Be3Mn4Ge3O12S (P-43n), T = 600 K
functional: r2SCAN+U
median mean free path of heat carriers: 64 nm
v_median of heat-carrying phonons: 3.1 km/s
median phonon scattering time for heat-carrying modes: 15 ps

gold gallium sulfide AuGaS2 (Cc)
functional: r²SCAN
powder d_eff: 18.5 pm/V
largest nonlinear optical coefficient d with fundamental and second harmonic polarised in the same direction: 30.6 pm/V
Miller's delta: 0.092 pm/V